DFT results

monoclinic Al₃Zn₂MgSb₃Te₃ (Cm) by PBEsol+D3(BJ) (remark: doubtful: it includes the strain energy of another functional's geometry) -> formation energy referenced to the R3m phases of ZnAlSbTe and MgAlSbTe 1.823 meV/atom